When cubic Pd7Ge in No. 225 (-1.2% biaxial strain in the (001) plane) is calculated with GGA-PBEsol, the density of states within about 0.2 eV of the Fermi level is 1.277 states/eV per atom, the energy relative to the unstrained cell is 2.218 meV/atom and the mean in-plane stress, positive in tension is -1.987 GPa.
When tetragonal AuIr2Zr in No. 123 (+1% uniaxial strain along [001]) is calculated with r²SCAN, the lattice constant a is 4.080 Å, the lattice constant c is 3.907 Å, the density is 17.17 g/cm³, the mean distance to the nearest neighbour is 2.825 Å, the shortest distance from Ir to its first shell of neighbours is 2.825 Å and the longest distance from Ir to its first shell of neighbours is 2.885 Å.
We ran PET-OMat-S (machine-learned potential) on Ir6Ge2Si in P-62m and found that its lowest optical phonon at the zone centre (negative if imaginary) is -44.43 cm⁻¹.
We ran GGA-PBEsol on monoclinic NiCo2MoSi5 in No. 8 and found that its density of states within about 0.2 eV of the Fermi level is 0.158 states/eV per atom.
We ran MACE-MPA-0 (machine-learned potential) on orthorhombic Zn6NbZr in No. 65 (Cmmm order) and found that its shear modulus (Hill average) is 76.19 GPa, its Young's modulus (Hill average) is 194.0 GPa, its highest zone-centre vibration of the computed cell is 217.4 cm⁻¹, its energy relative to the P4/mmm order is 0.421 meV/atom, its Poisson's ratio (Hill average) is 0.273 and its longitudinal speed of sound in a polycrystal is 5.722 km/s.
We ran HSE on La4AlSiNO8 in P21/c and found that its computed band gap is 5.0 eV.
We ran HSE on tetragonal In3GaAs3Bi in No. 123 (remark: doubtful: it includes the strain energy of another functional's geometry) and found that its formation energy is 0.0 eV/atom.
We ran r²SCAN on rhombohedral Cr6V7 in No. 166 (+1.5% biaxial strain in the (0001) plane) (remark: doubtful: the average over energy may be far from the value at the Fermi level itself, and can even change the other way) and found that its density of states within about 0.4 eV of the Fermi level is 0.926 states/eV per atom.
When monoclinic CaSr5O6 in No. 12 (-3% biaxial strain in the (010) plane) is calculated with DD-RSH-CAM, the computed smallest direct gap is 6.266 eV.
We ran GGA-PBEsol on Pt3HgIn2 in P4/mmm and found that its lowest optical phonon at the zone centre (negative if imaginary) is 41.99 cm⁻¹.
We ran HSE on tetragonal Zn4PbS3Te2 in No. 139 (on the lattice of PbCd4S3Te2) and found that its computed band gap is 0.0 eV.
When LaWO4 in C2/c is calculated with GGA-PBEsol, the volume is 13 Å³/atom.
When hexagonal TiPo in No. 194 is calculated with DFT-LDA, the computed band gap is 0.0 eV.
When orthorhombic Pd6Sc3Lu2Y in No. 71 (+1% uniaxial strain along [001], other dimensions held) is calculated with r²SCAN, the mean distance to the nearest neighbour is 2.897 Å, the shortest distance from Y to its first shell of neighbours is 2.952 Å and the longest distance from Y to its first shell of neighbours is 2.981 Å.
When cubic AgRbCs2F6 in No. 225 is calculated with optB88-vdW, the volume is 21 Å³/atom.
When tetragonal Pb2Sc2Mg in No. 127 is calculated with SevenNet-l3i5 (machine-learned potential), the elastic constant C44 is 26.58 GPa, the Poisson's ratio (Hill average) is 0.335, the longitudinal speed of sound in a polycrystal is 3.430 km/s, the transverse speed of sound in a polycrystal is 1.708 km/s and the elastic Debye temperature is 194.5 K.